First-principles data

- Ca1 Ge1 O5 Sn1 (C2/c): DFT-r2SCAN density 5.03 g/cm³, energy above competing phases -14 meV/atom, cohesive energy 5.19 eV/atom
- Cu2 Ga3 Y1 (C2/m), (51-1) face: r²SCAN+rVV10 surface energy 1.47 J/m²
- Ga4 Y3 Zn7 (C2/m): MS2 formation energy -0.48 eV per atom
- Ca3Pd4Ge4 (Immm): DFT-PBEsol bulk modulus 99 GPa
- Fe3 Si1 Zr2 (P6_3/mmc): DFT-r2SCAN bulk modulus 146 GPa
- La3Ni3Sn (P63/m): DFT-r2SCAN shear modulus 19 GPa, Young's modulus 50 GPa
- O6 Te1 W1 (P2_1/c): DFT-HSE06 calculated band gap 3.45 eV
- N2 Sc1 Ta1 (P6_3/mmc), (11-20) face: DFT-r2SCAN (remark: on (11−20), next to Sc and Ta) energy of H2O's fragments side by side in r2SCAN -4.11 eV